First-principles data

Formula & Case & Method & Mean bond length ⟨Nb–F⟩ [Å] & Mean distance from niobium to its oxo oxygen atoms [Å] & ⟨r(Nb–O$_{OH}$)⟩ [Å] & d$_{avg}$(Nb–OH₂) [Å] & n$_{HB}$ donated to outer-shell waters & Number of HOH···solute hydrogen bonds from the outer waters \\
\hline
aqueous [NbOF(OH)$_3$(H$_2$O)]⁻ ion & octahedral, S = 0 & B3LYP-D4/C-PCM with 12 explicit outer waters & 2.020 & 1.743 & 2.006 & 2.505 & 5 & 7 \\